Calculated properties

Formula  Space group  Case  Method  Remark  ¹⁷⁷Hf A-tensor eigenvalue of smallest magnitude [MHz]  Intermediate-magnitude principal value of the ¹⁷⁷Hf hyperfine tensor [MHz]  ¹⁷⁷Hf A-tensor eigenvalue of largest magnitude [MHz]
monoclinic HfO2  P21/c  copper in an interstitial position, charge +2, spin 1/2, about Ci symmetry, nucleus: Hf with 7 O at 2.04 to 2.20 Å, 2.96 Å from the atom with the most spin, mean of 2 alike  HSE06  hardly checked against measurements for such a metal; the isotropic part lacks core polarization  -3.44  -3.77  -3.93